Computed values

Crystal  Case  Method  Remark  Full width at half maximum of the emission band at 300 K for electron capture at charge 0 [eV]
tetragonal zircon BiVO4  Pb(Bi)  r2SCAN with HSE06 band edges  further charges may be stable  0.54